Simulation summary

1. wurtzite AlN in P63mc, Ge on Al's site next to interstitial H, charge -1, spin 1/2, about Cs symmetry, nucleus: Al with 4 N at 1.85 to 1.90 Å, 3.18 Å from the atom with the most spin: PBEsol on HSE06 geometries (remark: this charge is never the stable one; the isotropic part lacks core polarization) ²⁷Al isotropic hyperfine coupling constant -4.99 MHz, b(²⁷Al) = (A∥ − A_iso)/2 -0.30 MHz
2. α-Al₂O₃ in No. 167, Coᵢ defect, charge +2, spin 3/2, about Ci symmetry, nucleus: Al with 6 O at 1.83 to 2.03 Å, 3.7 Å from the atom with the most spin, mean of 2 alike: r2SCAN on HSE06 geometries (remark: the isotropic part lacks core polarization) ²⁷Al isotropic hyperfine coupling constant 1.28 MHz, b(²⁷Al) = (A∥ − A_iso)/2 0.49 MHz